LDA run on Pt5S5Se3Te2 (#8) finished: D(E) averaged from about 0.4 eV below to about 0.4 eV above E_F = 0.261 states/eV per atom
PBEsol run on VTiTa2C4 (#12), (010) surface plane, slab thickness = 6.1 Å finished: mean NN distance = 2.051 Å, slab thickness d between the centres of the outermost atoms = 4.623 Å, minimum nearest-neighbour distance = 1.942 Å